According to HSE06 hybrid DFT, ordered InSn0.5Ge0.5Se2 (space group P2/m, monoclinic) has an average DOS within approximately ±0.2 eV of the Fermi level of 0.374 states/eV per atom, a shear modulus (VRH average) of 20.86 GPa, a modulus of elasticity (Hill average) of 55.66 GPa, a Hill-averaged Poisson ratio of 0.334, a longitudinal wave velocity of the polycrystalline aggregate of 3.693 km/s and a transverse wave speed cT in a polycrystalline solid of 1.843 km/s.
According to r2SCAN meta-GGA, BaZnGa (space group P4/nmm) (remark: doubtful: the average over energy may be far from the value at the Fermi level itself, and can even change the other way) has an average DOS within approximately ±0.2 eV of the Fermi level of 0.567 states/eV per atom.
At the rVV10 level, ZnGeSe3 (space group R-3) shows an average DOS within approximately ±0.4 eV of the Fermi level of 0.310 states/eV per atom.
According to r2SCAN meta-GGA, YScAg2 (space group Fm-3m, cubic) has a ρ of 6.615 g/cm^3, an average nearest-neighbor distance of 3.055 Å, a unit-cell edge length a of 7.054 Å and an average of the 8 shortest interatomic distances from the Ag site of 3.055 Å.
At the DD-r2SCANH level, boron monoselenide (space group R3m, rhombohedral) shows a calculated smallest valence-to-conduction band gap at the same k-point of 4.158 eV.
At the OFR2 level, Na2RuCl6 (space group R-3) (remark: doubtful: it includes the strain energy of another functional's geometry) shows a formation energy of -1.22 eV per atom.
At the DFT-LDA level, Sn4S3Se3Te2 (space group P3m1) shows a calculated band gap of 0.00 eV.
According to r2SCAN meta-GGA, ScInZn2Rh2O8 (space group C2/m) has a V/N of 11.6 A^3/atom.
According to WC, SnHfO3 (space group R3m, rhombohedral) has a conduction-band effective mass of 0.38 mₑ.
According to r2SCAN meta-GGA, Ca2CoPt3 (space group R-3m, rhombohedral) (remark: not the ground state) has a formation energy of -0.83 eV per atom.
According to HSE06 hybrid DFT, Ta3Nb2CN4 (space group P3m1, trigonal) has a calculated band gap of 0.00 eV.
At the HSEsol level, TiZn2Si (space group P4/mmm) shows a θD^el of 517.8 K.